Simulation summary

baddeleyite-type HfO$_2$, S–Mg complex (SO–MgHf), charge -1, spin 1/2, on the O site with 3 Hf at a mean 2.08 Å, about C1 symmetry, nucleus: O with 3 Hf at 2.08 to 2.14 Å, 3.0 Å from the atom with the most spin by HSE06 (remark: this charge is never the stable one) -> isotropic ¹⁷O hyperfine coupling a -7.67 MHz, axial ¹⁷O hyperfine coupling b (A∥ = a + 2b) -4.15 MHz, quadrupole coupling eQVzz/h of ¹⁷O 1.75 MHz, field-gradient asymmetry η 0.68, net spin on the atom (in its Voronoi cell) 0.029 electrons, net s spin on the atom (in its PAW sphere) 0.001 electrons
monoclinic ZrO$_2$ (P2$_1$/c, monoclinic), substitutional Pt impurity at the Zr site (PtZr), charge +2, spin 1, about C1 symmetry, nucleus: O with 3 Zr at 2.05 to 2.20 Å, 2.76 Å from the atom with the most spin by PBEsol on HSE06 geometries (remark: a lower, rearranged state exists) -> isotropic ¹⁷O hyperfine coupling a -2.30 MHz, axial ¹⁷O hyperfine coupling b (A∥ = a + 2b) -4.20 MHz, net spin on the atom (in its Voronoi cell) 0.055 electrons
HfZrO$_4$ (Pc, monoclinic), substitutional Mn impurity at the Hf site (MnHf), polar orthorhombic phase, Hf and Zr in alternate (001) planes, charge -2, spin 5/2, about C1 symmetry, nucleus: O with 2 Zr at 2.11 to 2.19 Å, 1 Mn at 2.17 Å and 1 Hf at 2.18 Å, 2.17 Å from the atom with the most spin by HSE06 -> isotropic ¹⁷O hyperfine coupling a -6.16 MHz, axial ¹⁷O hyperfine coupling b (A∥ = a + 2b) -1.00 MHz, quadrupole coupling eQVzz/h of ¹⁷O -1.10 MHz, field-gradient asymmetry η 0.43, net spin on the atom (in its Voronoi cell) 0.039 electrons, net s spin on the atom (in its PAW sphere) 0.003 electrons
low quartz (SiO$_2$), Sn–Al complex (SnSi–AlSi), charge +1, spin 1, about C1 symmetry, nucleus: O with 2 Si at 1.59 to 1.64 Å, 4.72 Å from the atom with the most spin by PBEsol on HSE06 geometries (remark: HSE06, which gave the structure, may spread the hole too far) -> isotropic ¹⁷O hyperfine coupling a -3.81 MHz, axial ¹⁷O hyperfine coupling b (A∥ = a + 2b) -7.61 MHz, quadrupole coupling eQVzz/h of ¹⁷O -4.27 MHz, net spin on the atom (in its Voronoi cell) 0.093 electrons
α-Al2O3 (R-3c), Ca on Al's site next to Si on Al's site, charge +1, spin 1/2, about C1 symmetry, nucleus: O with 3 Al at 1.86 to 1.94 Å, 1 O at 2.12 Å and 1 Ca at 2.13 Å, 2.12 Å from the atom with the most spin by DD-PBE0 on HSE06 geometries -> isotropic ¹⁷O hyperfine coupling a -77.0 MHz, axial ¹⁷O hyperfine coupling b (A∥ = a + 2b) -72.1 MHz, quadrupole coupling eQVzz/h of ¹⁷O -6.65 MHz, net spin on the atom (in its Voronoi cell) 0.427 electrons
MgO (Fm-3m), Fe on Mg's site, charge +2, spin 2, about D4h symmetry, nucleus: O with 1 Fe at 2.09 Å and 5 Mg at 2.11 to 2.16 Å, 2.09 Å from the atom with the most spin, mean of 2 alike by DD-PBE0 on HSE06 geometries -> isotropic ¹⁷O hyperfine coupling a -14.5 MHz, axial ¹⁷O hyperfine coupling b (A∥ = a + 2b) -4.57 MHz, quadrupole coupling eQVzz/h of ¹⁷O -2.03 MHz, net spin on the atom (in its Voronoi cell) 0.129 electrons
rutile GeO$_2$ (P4$_2$/mnm, tetragonal), substitutional Cu impurity at the Ge site (CuGe), charge +1, spin 2, about C2v symmetry, nucleus: O with 1 Cu at 1.98 Å and 2 Ge at 1.98 to 2.04 Å, 1.98 Å from the atom with the most spin, mean of 2 alike by DD-PBE0 on HSE06 geometries -> isotropic ¹⁷O hyperfine coupling a -24.7 MHz, axial ¹⁷O hyperfine coupling b (A∥ = a + 2b) -29.7 MHz, quadrupole coupling eQVzz/h of ¹⁷O -11.4 MHz, net spin on the atom (in its Voronoi cell) 0.943 electrons
beta-Ga$_2$O$_3$ (C2/m, monoclinic), substitutional Sr impurity at the Ga site (SrGa), charge +1, spin 1, on the Ga site with 6 O at a mean 2.00 Å, about Cs symmetry, nucleus: O with 2 Ga at 1.89 to 2.07 Å and 1 Sr at 2.39 Å, with the most spin, mean of 2 alike by HSE06 (remark: a lower, rearranged state exists) -> isotropic ¹⁷O hyperfine coupling a -44.6 MHz, axial ¹⁷O hyperfine coupling b (A∥ = a + 2b) -48.1 MHz, quadrupole coupling eQVzz/h of ¹⁷O -9.84 MHz, field-gradient asymmetry η 0.81, net spin on the atom (in its Voronoi cell) 0.626 electrons, net s spin on the atom (in its PAW sphere) 0.015 electrons